First-principles data

O vacancy decorated with 2 F atoms in the interfacial region of Al2O3 on cation-terminated In0.5Ga0.5As(001), interface 1 (cation-terminated upper (001) face of In0.5Ga0.5As under Al2O3), 0.1 Å into In0.5Ga0.5As; HSE06 (remark: one site in one model; a nearby site is lower; a lower state of another sort isn't counted; not checked against measurements); −ΔE for the capture of 2 free F atoms, with q = 0 before and after capture: 8.98 eV; Eb(2 F), free-atom reference, positive if bound, EF at EV(In0.5Ga0.5As): 8.98 eV; Eb(2 F), free-atom reference, positive if bound, EF = E_VBM + Eg/2 of In0.5Ga0.5As: 8.98 eV; binding energy relative to 2 free F atoms (positive if bound), Fermi level at the CBM of In0.5Ga0.5As: 8.98 eV
an O vacancy with added 2 F near the interface of amorphous Al2O3 on β-Ga2O3(-201), 0.7 Å into the amorphous Al2O3 from interface 2; HISS (remark: one site in one model; a lower structure may be missing; includes a wider rearrangement of the stack; not checked against measurements); binding energy (positive if bound) relative to 2 free F atoms (Fermi level at the VBM of β-Ga2O3): 3.95 eV; binding energy (positive if bound) relative to 2 free F atoms (Fermi level at mid-gap of β-Ga2O3): 7.83 eV
V_O + 2F defect close to the β-Ga2O3(-201)/amorphous SiO2 interface, 1.0 Å on the β-Ga2O3 side of interface 1; HSE06 (remark: one site in one model; not checked against measurements); −ΔE for the capture of 2 free F atoms, with q = +1 before and after capture: 8.29 eV; −ΔE for the capture of 2 free F atoms, with q = 0 before and after capture: 10.83 eV; binding energy (positive if bound) relative to 2 free F atoms (Fermi level at the VBM of β-Ga2O3): 4.36 eV; binding energy (positive if bound) relative to 2 free F atoms (Fermi level at mid-gap of β-Ga2O3): 7.69 eV; binding energy (positive if bound) relative to 2 free F atoms (Fermi level at the CBM of β-Ga2O3): 10.83 eV
O vacancy with added 2 F near the interface of HfO2/SiO2 on Si(001), interface 1 (upper Si(001) against SiO2) + 0.1 Å into a-SiO2; r2SCAN (remark: one site in one model; not checked against measurements); −ΔE for the capture of 2 free F atoms, with q = 0 before and after capture: 9.77 eV; Eb relative to 2 isolated F atoms (Eb > 0 if bound), EF at the valence band maximum of Si: 9.77 eV; energy gained on binding 2 isolated fluorine atoms, Fermi level at mid-gap of Si: 9.77 eV; Eb relative to 2 isolated F atoms (Eb > 0 if bound), EF at the conduction band minimum of Si: 9.77 eV